DFT results

Crystal  System  Method  Remark  Result
Si(100)-(2×1), with one Cl on each dimer atom  F atom (bonded to Si of the surface; 2.0 Å below the adsorbate-free surface's top heavy atom) of reacted SF4 (split into F2S (with no bond to the surface) and 2 × F (on Si)), coverage 0.85 per nm²  HSE06 ΔSCF on r2SCAN+rVV10 geometries  its lab check passed, but had no case like this; other products may be lower  core-level F 1s binding energy (from the vacuum level of the adsorbate-free surface, calibrated to one measured line) 691.05 eV
amorphous HfO2 with 6.7 F per nm²  F atom (bonded to Xe) of intact adsorbed XeF2, coverage 0.84 per nm²  PBEsol ΔSCF on r2SCAN+rVV10 geometries  its lab check passed, but had no case like this; one small patch, and a learned potential made the glass; the surface is metastable, as it has a lower form; at best metastable, as a reacted form is lower; less sure, as electrons probably drifted into a level that the hole pulls down  core-level F 1s binding energy (from the vacuum level of the adsorbate-free surface, calibrated to one measured line) 690.75 eV
partially F-terminated AlN(0001) (three F to every four top Al atoms)  surface F atom (bonded to Al; 0.1 Å below the adsorbate-free surface's top heavy atom; one of 5 alike) beside intact adsorbed pyridine, adsorbed at an areal density of 1.00/nm²  PBEsol ΔSCF on r2SCAN+rVV10 geometries  its lab check passed, but had no case like this; the slab has an unscreened polarization field; the slab's own field lowers the top's lines by roughly 0.55 eV against the substrate's; a bond of the surface opens  core-level F 1s binding energy (from the vacuum level of the adsorbate-free surface, calibrated to one measured line) 690.21 eV
amorphous HfO2 on amorphous InGa3Zn2O8  added F atom (bonded to 1 Zn at 2.02 Å and 1 Hf at 2.04 Å with an angle of 122°; 0.5 Å into the amorphous HfO2 from the interface) at an O vacancy with added 2 F (charge +2; 1.5 Å into the amorphous HfO2 from the interface) in a stack  HSE06 ΔSCF  atoms' shifts narrowly missed their lab check; one small model of the interface; includes a wider rearrangement of the stack  core-level F 1s binding energy (on a scale that puts the mean O 1s line of the amorphous HfO2 at 531 eV, calibrated to one measured line of each element) 685.56 eV